| Formula | Space group | Case | Method | Defect formation energy [eV] |
|---|---|---|---|---|
| AuPtBa2 | Amm2 | neutral Va_Au, Au-rich conditions | DFT-r2SCAN | 1.5 |
| AlPt4La2Si3 | P-4m2 | neutral Va_La, La-rich conditions | DFT-r2SCAN | 4.5 |
| Cd4Se3S | Pmn2_1 | neutral Va_Cd, Cd-rich conditions | r²SCAN+rVV10 | 3.8 |
| SnMgAg2SeS3 | Cm | neutral Va_Se, Se-rich conditions | r²SCAN+rVV10 | 1.7 |
| Sn3AuBa | I4mm | neutral Va_Sn, Sn-rich conditions | DFT (LDA) | 1.1 |
| BiSb2 | P-3m1 | neutral Bi vacancy, Bi-rich | r²SCAN+rVV10 | 1.3 |
| Nb3C2 | Fddd | neutral Va_C, C-rich conditions | DFT-r2SCAN | 2.1 |
| Pd2YSi | Pnma | neutral Va_Pd, Pd-rich conditions | DFT-r2SCAN | 2.1 |
| Ga2Cd4HgSe8 | P2 | neutral Va_Ga, Ga-rich conditions | r²SCAN+rVV10 | 3.6 |
| alpha-W2LuKO8 | - | neutral Va_O, O-rich conditions | DFT-r2SCAN | 5.5 |
| Lu2SrO4 | Pnma | neutral Va_O, O-rich conditions | DFT-r2SCAN | 7.1 |
| Fe2Ca2N3 | C2/m | neutral Va_N, N-rich conditions | DFT-r2SCAN | 2.0 |
| Fe3Pt4Ga | P4/mmm | neutral Fe vacancy, Fe-rich | DFT-r2SCAN | 0.2 |
| AgScSe2 | R3m | neutral Ag vacancy, Ag-rich | DFT-r2SCAN | 0.4 |
| TaZr3N4 | Pm-3m | neutral Va_N, N-rich conditions | DFT-r2SCAN | 2.7 |
| MnP-type IrSi | Pnma | neutral Ir vacancy, Ir-rich | DFT-r2SCAN | 1.8 |
| Bi25VO40 | C2 | neutral Bi vacancy, Bi-rich | DFT-r2SCAN | 3.4 |
| rhombohedral perovskite AlLaO3 | - | neutral Va_O, O-rich conditions | DFT-HSE06 | 6.5 |
| Ba2Ru7O18 | P-1 | neutral O vacancy, O-rich | DFT-r2SCAN | 3.1 |
| BiK3As6Se12 | P-3 | neutral Va_As, As-rich conditions | r²SCAN+rVV10 | 1.5 |
| RhFeNb6 | Pm-3 | neutral Va_Fe, Fe-rich conditions | r²SCAN+rVV10 | 3.3 |
| CuLuTe2 | P3m1 | neutral Va_Cu, Cu-rich conditions | r²SCAN+rVV10 | -0.3 |
| HgMgTe2 | I-42d | neutral Va_Te, Te-rich conditions | r²SCAN+rVV10 | 2.1 |
| La2ZrO5 | C2/c | neutral O vacancy, O-rich | DFT-r2SCAN | 6.3 |
| monoclinic FeAsO4 | P21/c | neutral O vacancy, O-rich | r²SCAN+U | 2.5 |
| Ti6N5 | C2/m | neutral Va_N, N-rich conditions | DFT-r2SCAN | 3.2 |
| W2NiLi2O8 | P-1 | neutral Va_O, O-rich conditions | r²SCAN+U | 5.3 |
| InHgAsSe | R3m | neutral Va_Se, Se-rich conditions | DFT-r2SCAN | 1.9 |
| CdPt6Sc5 | Immm | neutral Va_Pt, Pt-rich conditions | DFT-r2SCAN | 1.6 |
| CdAg2GeTe4 | I-4 | neutral Va_Te, Te-rich conditions | r²SCAN+rVV10 | 1.8 |
| Nb5HfC4 | C2/m | neutral Va_C, C-rich conditions | DFT-r2SCAN | 1.8 |
| SrTeO4 | Pbcn | neutral O vacancy, O-rich | r²SCAN+rVV10 | 2.3 |